First-principles data

an AlRu2Ti(110) slab [P4/mmm] (4.3 Å thick film) was studied in LDA, where its work function equals 4.83 eV.

Within r²SCAN, a (101) film of ZnRh5 (≈10-Å-thick layer, film plane {331} in the underlying cubic frame, outermost Rh exchanged for Ir) is found to have a work function of 4.96 eV.